Task: estimate the r2SCAN+SOC result for substitutional Nb on the Ta site (Nb_Ta) in Mo5 Ta4 (I4/mmm) (1 in 12).
Answer: density of states N(E) averaged over approximately EF ± 0.4 eV 0.655 states/eV per atom